First-principles data

1. Sc₅Se₄S₂ [#12]: DFT (r2SCAN) density 4.37 g/cm³, energy above competing phases 2 meV/atom, cohesive energy 5.32 eV/atom, states at Fermi level 0.43 per eV per atom
2. Ta₃Ru₂ [#129]: DFT (r2SCAN) density 15.39 g/cm³, energy above competing phases 30 meV/atom, cohesive energy 7.64 eV/atom, states at Fermi level 0.74 per eV per atom
3. Gd₂GeO₅ [#14]: DFT (r2SCAN) density 7.10 g/cm³, energy above competing phases -5 meV/atom, cohesive energy 6.36 eV/atom [observed: density = 7.07 g/cm³]
4. Al₃Si [#221]: DFT (PBEsol) density 2.91 g/cm³, energy above competing phases 78 meV/atom, states at Fermi level 0.38 per eV per atom
5. Li₂NiO₃ [#12]: r²SCAN+U density 4.24 g/cm³, energy above competing phases -43 meV/atom
6. Zn2SiS2 [R3m]: DFT (r2SCAN) density 3.75 g/cm³, energy above competing phases 65 meV/atom, cohesive energy 3.42 eV/atom
7. NdWN3 [Pna21]: DFT (r2SCAN) density 9.73 g/cm³, energy above competing phases -70 meV/atom
8. AlSbAs₂ [#62]: r²SCAN+rVV10 density 4.96 g/cm³, energy above competing phases 96 meV/atom, cohesive energy 3.38 eV/atom